Simulation summary

formula & space group & system & functional & remark & surface energy σ [J/m2] \\
\hline
Cu$_{2}$MgLa(11$\bar{2}$0) surface & P6$_{3}$/mmc & - & r2SCAN & - & 1.0 \\
Tc5Si3 & I4/mcm & (211) surface & r2SCAN & - & 2.3 \\
Mg$_{16}$Sr$_{3}$(20$\bar{2}$1) surface & P6$_{3}$/mmc & - & r2SCAN & - & 0.7 \\
Y12Si5S28 & P1 & (100) surface & r²SCAN+rVV10 & - & 0.8 \\
CoZr$_{3}$(010) surface & Cmcm & - & r2SCAN & - & 1.5 \\
GaCaP(001) surface & Pnma & - & r2SCAN & - & 0.8 \\
ordered Sn$_{0.5}$Si$_{0.5}$Se(112) surface & Pmc2$_{1}$ & - & r²SCAN+rVV10 & - & 0.5 \\
SnPb$_{4}$TeS$_{4}$(11$\bar{2}$0) surface & R3m & - & r2SCAN & perhaps lowered by a distortion & 0.4 \\
Rh$_{2}$ScLu(110) surface & Fm$\bar{3}$m & - & r2SCAN & - & 1.7 \\
Ruddlesden-Popper Zr$_{2}$Ba$_{3}$S$_{7}$(101) surface & I4/mmm & - & r2SCAN & - & 0.5 \\
Ru$_{2}$SiB$_{2}$(041) surface & Cmmm & - & r2SCAN & perhaps lowered by a distortion & 0.6 \\
ScAu2 & I4/mmm & (112) surface & r²SCAN+rVV10 & - & 1.7 \\
Ga$_{2}$BeLa$_{2}$O$_{7}$(211) surface & P$\bar{4}$2$_{1}$m & - & r2SCAN & - & 1.2 \\
Lu6TaBi2 & P-62m & (11-20) surface & r2SCAN & - & 1.0 \\
Sr3Ta4O12F2 & R-3m & (10-11) surface & r2SCAN & - & 1.1 \\
PtNbSi(210) surface & Pnma & - & r2SCAN & - & 1.9 \\